formula  case  theory  remark  enthalpy of mixing from the two-dimensional end members YCBr and YCI of the same structure type [meV atom⁻¹]
Y4C4I3Br  sheet  PBEsol  doubtful: it includes the strain energy of another functional's geometry  1.342